Simulation summary

compound  space group  case  theory  remark  result  measured
MgZnO2  Pmc21  substitutional W impurity at the Mg site, alloy with an ordered atomic arrangement  G₀W₀@r2SCAN + r2SCAN relaxation energies  spin-orbit coupling matters here, and is left out; less sure for a partly filled d or f shell; an unsure finite-size correction; the host's gap may be too narrow; not converged with the cell's size; not checked against measurements  transition level above valence band (+4/+3) 1.60 eV  -
θ-Al2O3  C2/m  substitutional Mg impurity at the Al site, Al site with 6 O ligands, mean bond length 1.93 Å, net spin moment 2 μB when the charge is +1 and 1 μB when it is 0  DD-r2SCAN  -  transition level above valence band (+1/0) 1.38 eV; transition level below conduction band (+1/0) 7.27 eV  -
diamond cubic Si  -  substitutional Zn impurity adjacent to a substitutional Zn impurity, ground-state structure at each charge state q  DD-r2SCAN  the spin is unsure  transition level above valence band (0/-1) 0.33 eV; pressure coefficient of the transition level's height above the valence band (0/-1) 1 meV/GPa; pressure coefficient of the transition level's depth below the conduction band (0/-1) -18 meV/GPa  -
baddeleyite-type HfO2  -  substitutional Ti impurity at the Hf site adjacent to an O vacancy, ground-state structure at each charge state q  DD-r2SCAN  not checked against measurements  transition level above valence band (+1/0) 4.58 eV; pressure coefficient of the transition level's height above the valence band (+1/0) 2 meV/GPa; pressure coefficient of the transition level's depth below the conduction band (+1/0) 6 meV/GPa  -
BN  F-43m  Be on B's site next to C on B's site, in its lowest form at each charge  HSE06  the pair may not be bound; not checked against measurements  transition level above valence band (0/-2) 5.75 eV; pressure coefficient of the transition level's height above the valence band (0/-2) 17 meV/GPa; pressure coefficient of the transition level's depth below the conduction band (0/-2) -14 meV/GPa  -
cristobalite-like GeSe2  I-42d  substitutional Sr impurity at the Ge site  HSE06  the host's gap may be too narrow  transition level above valence band (+2/0) 0.49 eV; transition level below conduction band (+2/0) 1.96 eV; transition level above valence band (0/-2) 1.42 eV; transition level below conduction band (0/-2) 1.02 eV  -
interstitial W in a-SiCN:H with 21 at.% H  -  ensemble mean over amorphous models, lowest-energy site in each  DD-PBE0 on r2SCAN geometries  not checked against measurements; the glass is a bond-switching model; the guest binds to a flaw of the glass in some cells; inside a band  transition level above valence band (+4/+3) -0.11 eV  -
tetragonal BaTiO3  -  Au in an interstitial position  r2SCAN with HSE06 band edges  the perfect host is probably unstable at 0 K; a lower state may be missing; spin-orbit coupling matters here, and is left out; less sure for a partly filled d or f shell; the host's gap is unsure  transition level above valence band (+3/+1) 2.33 eV; transition level below conduction band (+3/+1) 0.98 eV  -
zinc-blende SiC  -  substitutional B impurity at the Si site  r2SCAN with HSE06 band edges + a polaron self-interaction correction  may be too deep; this method missed its lab check  transition level above valence band (0/-1) 0.47 eV; transition level below conduction band (0/-1) 1.76 eV  SiC (3C, F-43m): defect level above the valence band = 0.3 eV (for B, acceptor, shallow level), defect level above the valence band = 350 meV (for B, shallow acceptor, Si site)
HfZrO4  Pc  N on O's site, on the O site with 2 Hf + 2 Zr neighbours at a mean 2.19 Å, net spin 1 μB at charge +6 and 0 μB at charge +5  HSE06  it has rearranged away from the named sites; one charge is never the lowest (negative U); an unsure charge correction; a lower structure may be missing; the host itself traps this carrier about as well  transition level above valence band (+6/+5) 0.07 eV; transition level below conduction band (+6/+5) 5.55 eV  -
monoclinic ZrO2  P21/c  C on O's site next to Ti on Zr's site, in its lowest form at each charge  r²SCAN  its two charges lie on unlike sites or axes; not checked against measurements  transition level above valence band (+4/+2) 1.71 eV; pressure coefficient of the transition level's height above the valence band (+4/+2) -29 meV/GPa; pressure coefficient of the transition level's depth below the conduction band (+4/+2) 29 meV/GPa  -
HfSiO4  I41/amd  B on Si's site next to F on O's site, in its lowest form at each charge  r²SCAN  the pair may not be bound; not checked against measurements  transition level above valence band (0/-2) 5.62 eV; pressure coefficient of the transition level's height above the valence band (0/-2) 15 meV/GPa; pressure coefficient of the transition level's depth below the conduction band (0/-2) 10 meV/GPa  -
wurtzite AlN  P63mc  As on Al's site, net spin 0 μB at charge +2 and 1 μB at charge +1  HSE06  one charge is never the lowest (negative U)  transition level above valence band (+2/+1) 3.61 eV; transition level below conduction band (+2/+1) 1.99 eV  -
α-GaN  -  substitutional Mn impurity at the Ga site adjacent to a substitutional Si impurity at the Ga site, ground-state structure at each charge state q  r²SCAN  not checked against measurements  transition level above valence band (+1/0) 1.05 eV; pressure coefficient of the transition level's height above the valence band (+1/0) 12 meV/GPa; pressure coefficient of the transition level's depth below the conduction band (+1/0) 24 meV/GPa  -
WO3  P21/c  substitutional Gd impurity at the W site  r2SCAN with HSE06 band edges  the host's gap is unsure; the carriers probably lie mostly on the host's atoms; 4f levels left out  transition level above valence band (-1/-3) 1.51 eV; transition level below conduction band (-1/-3) 1.59 eV  -
MgZnSe2  P-4m2  Fe in an interstitial position, alloy with an ordered atomic arrangement  r2SCAN+rVV10 with HSE06 band edges  a lower state may be missing; less sure for a partly filled d or f shell; a charge may not be stable; an unsure finite-size correction; the host's gap may be too narrow  transition level above valence band (+3/+2) 0.10 eV; transition level below conduction band (+3/+2) 2.84 eV  -
luzonite-type Ga3AlAs4  -  substitutional Pb impurity at the Ga site, alloy with an ordered atomic arrangement  G₀W₀@r2SCAN + r2SCAN relaxation energies  spin-orbit coupling matters here, and is left out; a charge may not be stable; not converged with the cell's size; not checked against measurements  transition level above valence band (0/-1) 1.75 eV  -
InAl3P4  P-43m  substitutional F impurity at the P site, alloy with an ordered atomic arrangement  HSE06  the host's gap may be too narrow  transition level above valence band (+2/0) 0.91 eV; transition level below conduction band (+2/0) 1.49 eV  -
α-quartz GeO2  -  substitutional Ru impurity at the Ge site  DD-RSH-CAM  not converged with the cell's size; less sure for a partly filled d or f shell; a charge may not be stable; the carriers may be the host's own; the host's gap may be too wide  transition level above valence band (+4/+3) 0.14 eV  -
cubic ZnSe  -  substitutional Pd impurity at the Zn site  r2SCAN with HSE06 band edges  less sure for a partly filled d or f shell; the host's gap may be too narrow  transition level above valence band (+1/0) 0.49 eV; transition level below conduction band (+1/0) 1.93 eV; transition level above valence band (0/-1) 1.43 eV; transition level below conduction band (0/-1) 0.99 eV  -
one extra Sc atom in porous carbon-doped silicon oxide (SiCOH) with two methyl groups for each three Si  -  ensemble mean over amorphous models, lowest-energy site in each  r2SCAN+rVV10 on r2SCAN geometries  not checked against measurements; the glass is a bond-switching model  transition level above valence band (+2/+1) 1.66 eV; transition level above valence band (+1/0) 4.70 eV  -
C-type Sc2O3  -  substitutional Zr impurity at the Sc site, Sc site with 6 O ligands, mean bond length 2.12 Å, net spin moment 0 μB when the charge is +1 and 1 μB when it is 0  r²SCAN  one charge is never the lowest (negative U); this method missed its lab check  transition level above valence band (+1/0) 4.38 eV; transition level below conduction band (+1/0) 0.06 eV  -
cubic Y2O3  Ia-3  Ni on Y's site, on the Y site with 6 O neighbours at a mean 2.28 Å, net spin 2 μB at charge -1 and 1 μB at charge -2, in a metastable form at charge -1  HSE06  -  transition level above valence band (-1/-2) 4.42 eV; transition level below conduction band (-1/-2) 1.24 eV  -
Sc on S's site in free-standing monolayer 2H-WS2  -  -  dielectric-dependent range-separated hybrid r2SCAN  such values missed their lab check  transition level above valence band (+1/0) 0.79 eV; transition level below conduction band (+1/0) 2.13 eV; transition level relative to the vacuum level (+1/0) -5.64 eV; transition level above valence band (0/-1) 2.06 eV; transition level below conduction band (0/-1) 0.87 eV; transition level relative to the vacuum level (0/-1) -4.37 eV  -